* a free-standing (-111) film of 6 cation layers cut from monoclinic (P21/c) HfO2, bare, doped with 2 N for O and 1 O vacancy per 44 Å² cell, dopants in the second cation layer: r2SCAN+rVV10 (remark: not checked against measurements; includes a move of the O vacancy to the surface) average bond-vector distortion on doping, cation layer 1 counted from the dopant side 0.82 angstrom, average bond-vector distortion on doping, cation layer 2 counted from the dopant side 0.35 angstrom, average bond-vector distortion on doping, cation layer 3 counted from the dopant side 0.14 angstrom, average bond-vector distortion on doping, cation layer 4 counted from the dopant side 0.07 angstrom, average bond-vector distortion on doping, cation layer 5 counted from the dopant side 0.04 angstrom, average bond-vector distortion on doping, cation layer 6 counted from the dopant side 0.03 angstrom